the gas-phase silylation Al(CH3)2Cl + Si2Cl6 → Al(SiCl3)(CH3)2 + SiCl4 was studied in PBE0-D3(BJ)//ωB97X-D3(BJ) (remark: not checked against measurements), where its activation enthalpy at 298 K (from separated reactants, singlet path) equals 127.4 kJ/mol.
Within r²SCAN-D4//ωB97X-D3(BJ), the gas-phase protolysis TaBr4F + HF → TaBr3F2 + HBr (remark: the same calculation in ωB97M-V missed its lab check on activation energies) is found to have an activation enthalpy at 298 K (from separated reactants, singlet path) of -19.6 kJ/mol.